{"formula": "Fe", "sg": "Im-3m", "case": "in shear on (110) along [1-10], other stresses relaxed", "xc": "PBEsol", "remark": "functionals differ widely for this metal", "τ_true(γ = 1.4%) [GPa]": 1.08, "τ_true(γ = 3.5%) [GPa]": 2.67, "τ_true(γ = 7%) [GPa]": 5.17, "τ_true(γ = 10.5%) [GPa]": 7.37, "τ_true(γ = 14%) [GPa]": 8.81, "τ_true(γ = 17.5%) [GPa]": 10.0}
{"formula": "the gas-phase dissociative ionization e⁻ + ZrCl2(OMe)2 → ZrCl(OMe)2 + Cl⁺ + 2 e⁻", "xc": "B2GP-PLYP-D3(BJ)//ωB97X-D3(BJ)", "remark": "not checked against measurements", "thermochemical threshold Eth(0 K) [eV]": 18.01}
{"formula": "clean (110) facet of W", "case": "reaction [C8H19O3P]* + Mo(CO)6 → [C8H19O3P]Mo(CO)5* + CO at a full inhibitor layer of octylphosphonic acid (bound by OctPO3H2 → PC8H18O3* + ½ H2; 5.4 per nm²), 1.48 nm² cell, gas at 10 Pa", "xc": "transition-state theory on optB88-vdW//r2SCAN+rVV10", "remark": "not checked against measurements; from a constrained structure, not a true saddle; with estimated vibrations", "Arrhenius Ea of the reaction from the adsorbed state at 250 °C [eV]": 6.96, "log10 of the first-order rate constant for reaction of the adsorbed species, in s⁻¹, at 250 °C": -57.1, "log10 of the fraction of impinging molecules that react at 250 °C": -67.7}
{"formula": "the gas-phase reaction SiMe3(NMe2) + H2O → SiMe3(OH) + HNMe2", "xc": "ωB97M(2)//PBE0-D3(BJ)", "remark": "not checked against measurements; the barrier from the reactants' complex may be much higher", "ΔH‡ (298 K), one step, relative to separated reactants [kJ mol⁻¹]": 81.1}